With r2SCAN with HSE06 band edges, we obtain for Te on As's site in B6As [R-3m] (in the growth that favours it most) (remark: further charges may be stable) a defect formation enthalpy with the Fermi energy at midgap of 0.74 eV. With r2SCAN with HSE06 band edges, we obtain for copper-site vanadium in Cu2AlBSe4 [I-4, tetragonal] (2a site (0, 0, 0), most favorable growth conditions for the defect) a defect formation enthalpy with the Fermi energy at midgap of 3.67 eV. With r2SCAN with HSE06 band edges, we obtain for the platinum vacancy (V_Pt) in half-Heusler TmPtSb (defect formation energy minimized over growth conditions) a defect formation enthalpy with the Fermi energy at midgap of 0.58 eV. Calculations on cadmium-site lithium (Li_Cd) in Ag2CdSiTe2Se2 [C2, monoclinic] (defect formation energy minimized over growth conditions) with r2SCAN+rVV10 with HSE06 band edges yield a defect formation enthalpy with the Fermi energy at midgap of 0.12 eV. With r2SCAN with HSE06 band edges, we obtain for silicon-site carbon (C_Si) in full-Heusler Fe2TiSi (defect formation energy minimized over growth conditions) a defect formation enthalpy with the Fermi energy at midgap of 4.93 eV. With r2SCAN with HSE06 band edges, we obtain for a native oxygen interstitial (O_i) in mullite-type Bi2Al4O9 (defect formation energy minimized over growth conditions) (remark: further charges may be stable) a defect formation enthalpy with the Fermi energy at midgap of 1.30 eV. With r2SCAN+rVV10 with HSE06 band edges, we obtain for tellurium-site fluorine (F_Te) in AgCuCdSiTe4 [I-4, tetragonal] (defect formation energy minimized over growth conditions) (remark: further charges may be stable) a defect formation enthalpy with the Fermi energy at midgap of 1.96 eV. With r2SCAN with HSE06 band edges, we obtain for yttrium-site promethium (Pm_Y) in YOF [Pnma, orthorhombic] (defect formation energy minimized over growth conditions) (remark: further charges may be stable) a defect formation enthalpy with the Fermi energy at midgap of 0.14 eV.